rev-vdW-DF2 run on WVS₂Se₂ (P1, #1), point defect As_{S} (site 4 of 4), 1/8 substitution (remark: doubtful: it includes the strain energy of another functional's geometry) finished: substitutional energy = 1.99 eV
HSE06 hybrid DFT run on TiIrAl5 (P4/mmm), neutral Al vacancy (12-fold site), 28-atom cell, from the pure elements (remark: doubtful: it includes the strain energy of another functional's geometry) finished: formation energy E_f = 1.70 eV
HSE06 hybrid DFT run on Ba3Au4Cu2 (C2/m), (010) surface, 6.9 Å film finished: computed VBM–CBM gap = 0.00 eV
rev-vdW-DF2 run on FePbO₃ (R3̄, #148) finished: V/N = 14.6 Å^3/atom
r²SCAN+D3(BJ)+SOC run on Hf3Pt4Si4 (C2/m) finished: density of states within about 0.4 eV of the Fermi energy = 0.286 states/eV per atom
v2-sregTM run on VTa₂NbC₄ (I4̄m2, #119) finished: density of states within about 0.4 eV of the Fermi energy = 0.449 states/eV per atom
PET-OMAD-S (machine-learned potential) run on Sr₂AuN (R3̄m, #166) finished: frequency of the lowest Γ-point optical mode (negative values denote imaginary frequencies) = 62.67 cm-1
r2SCAN meta-GGA run on LaPtGe₂ (Cmcm, #63) finished: formation energy = -1.01 eV atom⁻¹
GGA-PBEsol run on EuZnIn (Imm2, #44) finished: D_calc = 7.722 g/cc, average nearest-neighbor distance = 2.903 Å, unit-cell parameter a = 4.742 Å, unit cell dimension b = 7.497 Å, lattice parameter c = 8.037 Å, average distance from In to its 10 nearest neighbors = 3.125 Å
HSE06 hybrid DFT run on Sr₃YZn₄ (P4/mmm, #123), (110) facet, 10.6 Å slab finished: density of states within about 0.2 eV of the Fermi energy = 0.692 states/eV per atom
HISS+SOC run on HfCuGe₂ (P4/nmm, #129), (100) facet, 5.6 Å slab (remark: doubtful: it includes the strain energy of another functional's geometry) finished: surface energy per unit area = 1.99 J m⁻²
r²SCAN+D3(BJ) run on Hf₂ZrS₄Se₂ (P3m1, #156), point defect I_{Se} (next to 3 Hf), 1/8 substitution finished: computed maximum gap around the Fermi energy = 0.627 eV, computed gap between the highest occupied and lowest unoccupied levels = 0.000 eV
DFT-LDA run on Zr₄NiPtGe₂Si₂ (Cm, #8) finished: density of states within about 0.4 eV of the Fermi energy = 0.505 states/eV per atom
r²SCAN+rVV10 run on Cu₂FeAlO₄ (P3̄m1, #164), (112̄0) facet, 7.0 Å slab finished: valence band maximum below the vacuum level = 4.80 eV
r²SCAN+rVV10 run on Mo2SnS6 (P3m1), neutral S vacancy (site 4 of 6), 36-atom cell, from the pure elements finished: formation energy E_f = 3.74 eV
r²SCAN+D3(BJ)-ATM run on Sc₄ZrAg₅ (P4/mmm, #123), (110) facet, 7.1 Å slab finished: density of states within about 0.2 eV of the Fermi energy = 1.126 states/eV per atom